Calculated properties

PBEsol gives MgZrIrAl (F-43m) a computed Eg (direct) of 1.432 eV.

PBEsol gives CsSrH2F (P4/mmm) (1 GPa) a computed VBM–CBM gap of 2.4 eV.

HSE06 predicts that Pb2FeO2F2 (I4/mmm) has a lowest Γ-point phonon frequency excluding acoustic modes (imaginary reported as negative) of -71.37 cm⁻¹.

r2SCAN gives ScAlN2 (R3m) (at 4 GPa) (remark: doubtful) a directionally averaged hole effective mass (harmonic mean) of 3.930 m_0.